Simulation summary

clean (110)-oriented NiAl surface, surface Ni atom (bonded to 6 Al and 3 Ni, and to C of the adsorbate; level with the adsorbate-free surface's top heavy atom; one of 2 alike) beside reacted CF2 (split into CF (on Al and Ni) and F (on Al)), coverage 1.08 per nm² | PBEsol ΔSCF on r²SCAN+rVV10 geometries (remark: its lab check passed, but had no case like this; other products may be lower) | Fermi-referenced Ni 2p3/2 XPS binding energy calibrated to a single measured peak 852.81 eV | ΔEB(Ni 2p3/2) relative to the substrate line -0.06 eV
bare Pnma-NiSi(010) (shortest cell edge along b), surface Ni atom (bonded to 4 Si, and to Se of the adsorbate; 0.1 Å above the adsorbate-free surface's top heavy atom) beside reacted H2Se (split into Se (on Ni and Si) and 2 × H (on Si)), coverage 0.89 per nm² | r²SCAN ΔSCF on r²SCAN+rVV10 geometries (remark: its lab check passed, but had no case like this; the thin slab distorts; the surface is metastable, as it has a lower form; its calibration, in a metal, may not carry over; other products may be lower) | Fermi-referenced Ni 2p3/2 XPS binding energy calibrated to a single measured peak 853.00 eV